| formula | symmetry | functional | result |
|---|---|---|---|
| Ba2GdNbO6 | Fm-3m | r2SCAN shifted to the HSE06 gap | n∞ 2.06; ε∞ 4.25; index of refraction n for 589 nm light 2.11; νd 31; threshold energy for direct absorption of 1 per micrometer 4.45 eV; calculated blueshift of the absorption onset from the bandgap 0.01 eV |
| Sr6Bi3P | P21/c | r2SCAN+rVV10 shifted to the HSE06 gap | n∞ 2.99; ε∞ 8.92; index of refraction n for 589 nm light 3.71; birefringence Δn at long wavelengths 0.080; Δn(589 nm) 0.317; threshold energy for direct absorption of 1 per micrometer 1.05 eV |
| Tl3PaF7 | Cm, monoclinic | r2SCAN shifted to the HSE06 gap | n∞ 1.74; ε∞ 3.03; index of refraction n for 589 nm light 1.82; birefringence Δn at long wavelengths 0.058; Δn(589 nm) 0.118; threshold energy for direct absorption of 1 per micrometer 2.05 eV |
| Sr2TaN3 | Cmcm, orthorhombic | r2SCAN shifted to the HSE06 gap | n∞ 2.46; ε∞ 6.05; index of refraction n for 589 nm light 2.66; birefringence Δn at long wavelengths 0.130; Δn(589 nm) 0.295; threshold energy for direct absorption of 1 per micrometer 1.98 eV |